## LaRhIn2 (space group Cmcm), (001) surface, 4.0 Å film
optB88-vdW results
work function: 3.92 eV

## FeNi2, film, in (001) orientation,, thickness ≈ 9 Å, Mn substituted for the outermost Fe
r2SCAN results
work function: 4.46 eV

## CuIn2AsS2 (space group I-4m2), (100) surface, 10.2 Å film
rev-vdW-DF2 results
work function: 4.64 eV

## SrRuPb2O6 (space group No. 14), (0 0 1) face, film thickness 8.3 Å
PBEsol results
work function: 3.95 eV

## Au4Cu5Zn (space group No. 12), (0 1 0) face, film thickness 7.7 Å
HSE06 results
work function: 4.56 eV

## Pt5Cu7 (space group C2/m), (010) surface, 4.0 Å film
r2SCAN results
work function: 4.77 eV

## Pt3S2Se2Te2 (space group No. 12), (0 1 0) face, film thickness 7.7 Å
PBEsol results
work function: 4.80 eV

## ScRhPtSn (space group No. 119), (1 0 0) face, film thickness 4.2 Å
HSE06 results
work function: 3.55 eV

## HfTa5Mo6 (space group No. 71), (0 0 1) face, film thickness 20.4 Å
PBEsol results
work function: 4.74 eV

## ScZrIrAg (space group No. 216), (1 1 0) face, film thickness 9.3 Å
SG4 results
work function: 3.76 eV

## Sc2SbS (space group No. 160), (11-20) face, film thickness 3.7 Å
PBEsol results
work function: 4.07 eV

## L12 Fe3Ga, (3 1 1) face, film thickness 5.4 Å
r²SCAN+rVV10 results
work function: 4.37 eV

## CaPtZnAl2 (space group No. 107), (1 0 0) face, film thickness 10.3 Å
PBEsol results
work function: 4.05 eV

## Ti2Ga3 (space group No. 83), (1 1 0) face, film thickness 4.4 Å
PBEsol results
work function: 3.84 eV

## Sb3Se4 (space group No. 166), two-dimensional structure, 1 layer thick
HSE06+D3(BJ) results
remark: doubtful
work function: 4.49 eV

## niobium subcarbide, film, in (010) orientation,, thickness ≈ 8 Å, V substituted for the outermost Nb
PBEsol results
work function: 3.86 eV

## Y2Zr2N3 (space group C2/m), (001) surface, 5.5 Å film
PBEsol results
work function: 3.50 eV

## Zr2TiZn3 (space group No. 123), (1 0 1) face, film thickness 12.2 Å
r²SCAN+SOC results
work function: 3.95 eV

## Ti2Nb3N5 (space group No. 12), (0 0 1) face, film thickness 19.4 Å
PBEsol results
work function: 3.28 eV

## Ru2IrO6, film, in (0001) orientation,, approx. thickness: 8 Å, orientation: {111} (parent cubic basis), substitution: Se for outermost O
r2SCAN results
work function: 5.19 eV

## CoPt2Ni (space group No. 166), (11-20) face, film thickness 4.0 Å
HSE06 results
remark: doubtful
work function: 4.46 eV

## MgTi2C (space group R-3m), (11-20) surface, 6.1 Å film
r2SCAN results
work function: 3.32 eV

## MgSc3In2, film, in (110) orientation,, thickness ≈ 8 Å, Al substituted for the outermost In
vdW-DF3-opt2 results
work function: 4.01 eV

## Nb2CSb (space group R-3m), (11-20) surface, 9.8 Å film
r²SCAN+SOC results
work function: 4.03 eV